First-principles data

| Compound | Space group | Functional | Result |
|---|---|---|---|
| rhombohedral YB | No. 166 | r2SCAN | Drude plasma energy 4.2 eV; r.m.s. band velocity at the Fermi level 0.35 ×10⁶ m/s; logarithmic average phonon frequency ω_log 20 meV; α²F(ω)/ω-weighted RMS phonon energy 29 meV; λ⟨(ħω)²⟩ 550 meV²; λ-weighted median phonon energy 18 meV |
| hexagonal ScNi6P4 | No. 187 | r2SCAN | Drude plasma energy 3.3 eV; r.m.s. band velocity at the Fermi level 0.37 ×10⁶ m/s; logarithmic average phonon frequency ω_log 19 meV; α²F(ω)/ω-weighted RMS phonon energy 24 meV; λ⟨(ħω)²⟩ 190 meV²; λ-weighted median phonon energy 19 meV |
| rhombohedral Zr2Al4C5 | No. 166 | r2SCAN | Drude plasma energy 2.3 eV; r.m.s. band velocity at the Fermi level 0.36 ×10⁶ m/s; spin-summed density of states at the Fermi energy 0.19 per eV per atom; EPC constant λ 0.29; transport EPC parameter 0.36; phonon energy at 50% of the integrated transport EPC strength λtr 43 meV |
| orthorhombic Sc4As3Se | No. 65 | r2SCAN | Drude plasma energy 3.8 eV; r.m.s. band velocity at the Fermi level 0.69 ×10⁶ m/s; logarithmic average phonon frequency ω_log 24 meV; α²F(ω)/ω-weighted RMS phonon energy 26 meV; λ⟨(ħω)²⟩ 110 meV²; λ-weighted median phonon energy 27 meV |